Calculated properties

I* on Si-terminated Mo₃Si(110) with PF₃* preadsorbed at a coverage of 3.7 nm⁻², supercell area of 1.35 nm² by rev-vdW-DF2 → shortest bond from adsorbate I to surface Si 2.76 Å, shortest bond from adsorbate I to surface Mo 2.91 Å
monatomic iodine adsorbed on the (111) facet of NiSi terminated by both Ni and Si after uptake of 10.4 oxygen adatoms per square nanometer, supercell area of 1.54 nm² by rev-vdW-DF2 (remark: the surface itself rearranges; the layer rearranges into a lower form than its reference; the layer has a lower arrangement that the search missed; may include a further rebuilding of the surface) → shortest bond from adsorbate I to surface Si 2.65 Å